Simulation summary

Fe3Pt13 (Amm2), neutral Fe vacancy (next to 3 Fe and 9 Pt), 32-atom cell | PBEsol | density of states within about 0.4 eV of the Fermi energy 1.124 states/eV per atom | electron spin polarization in an energy window around EF -12.42 % | total spin moment ms of the cell 22.65 μ_B | highest spin magnetic moment among all atomic sites 3.285 μ_B
AlZn3(110) surface (P4/mmm, tetragonal), film 11.8 angstroms in thickness | LDA (remark: doubtful: it includes the strain energy of another functional's geometry) | E_surf 1.18 J/m^2
AlInPSb (Cc, monoclinic) | LDA (remark: doubtful: it includes the strain energy of another functional's geometry) | formation energy from the elements -0.23 eV per atom
Na2KH3Cl6 (C2/m, monoclinic) | rSCAN (remark: doubtful: it includes the strain energy of another functional's geometry) | mixing energy relative to KHCl2 and NaHCl2 in the R-3m structure 4.077 meV/atom
Ag3La5(110) surface (P4/mmm, tetragonal), film 10.6 angstroms in thickness | HSEsol | density of states within about 0.2 eV of the Fermi energy 0.896 states/eV per atom
SnHf2Sb3 (P-4m2, tetragonal), V_Sb^× center (5-fold site), 24-atom supercell | PBEsol | density of states within about 0.4 eV of the Fermi energy 0.397 states/eV per atom
LaZrPd6 (P4/mmm) | v2-sregTM | density of states within about 0.4 eV of the Fermi energy 0.203 states/eV per atom
AlGaSeS (P3m1, trigonal) | r²SCAN+D3(BJ) | formation energy from the elements -0.87 eV per atom
K2Li2TiSe4 (C222) | MACE-MPA-0 (machine-learned potential) | formation energy from the elements -1.28 eV per atom
Y2Sc3GaN6 (C2/m) | r2SCAN | formation energy from the elements -1.68 eV per atom
ZnPtSr (P63/mmc, hexagonal) | AM05 | frequency of the lowest Γ-point optical mode (negative values denote imaginary frequencies) 62.49 cm⁻¹
InPtRh2 (P4/mmm, tetragonal), Rh_In^× center, pure-element reservoirs, 32-atom supercell | r²SCAN+SOC | ΔEf 1.03 eV
CuSrP (P-6m2, hexagonal), He_i^× center, 24-atom supercell | HSE12s | density of states within about 0.4 eV of the Fermi energy 0.086 states/eV per atom
InZnSr4, (110) film, ~8 Å thick, outermost In replaced by Al | PBEsol | average nearest-neighbor distance ⟨dNN⟩ 3.311 angstrom | distance between the outermost atomic planes 5.702 angstrom | separation between a replacement atom and the closest atom in the rest of the thin film 3.307 angstrom
In7N6As (P1, triclinic) | LDA | density of states within about 0.4 eV of the Fermi energy 0.062 states/eV per atom
Ga3In2Sb5 (F222, orthorhombic), Se_Sb center (next to 4 In and 2 Sb), 1 in every 15 substituted | N12 | density of states within about 0.4 eV of the Fermi energy 0.418 states/eV per atom
InPt4Sc3(10-10) surface (R-3m, rhombohedral), film 5.3 angstroms in thickness | HSE06 | density of states within about 0.2 eV of the Fermi energy 0.390 states/eV per atom
Zn7S3TeSe3 (Cm) | r2SCAN | hole effective mass (harmonic mean over directions) 0.353 m_0 | mixing energy relative to Zn7S3Te4 and Zn7S3Se4 in the Imm2 structure 5.894 meV/atom
CoSb2O3Br2 (P-1), sheet, 1 layer | LDA+U (remark: not the ground state) | highest spin magnetic moment among all atomic sites 2.571 μ_B
Sn3PtS4Se4 (Pm), neutral S vacancy (site 1 of 4), 24-atom cell, from the pure elements | SCAN+rVV10 (remark: doubtful: it includes the strain energy of another functional's geometry) | ΔEf 1.64 eV
RhFeS4(001) surface (P21/c, monoclinic), film 11.0 angstroms in thickness | r2SCAN | valence band maximum below the vacuum level 4.89 eV
hexagonal Pd2Ge | HISS+SOC | computed band gap 0.00 eV
cubic boron arsenide(110) surface, film 22.0 angstroms in thickness | LDA (remark: doubtful: it includes the strain energy of another functional's geometry) | E_surf 1.85 J/m^2
SrMgNiGa (R3m) | PBEsol | θD from elastic constants 266.6 K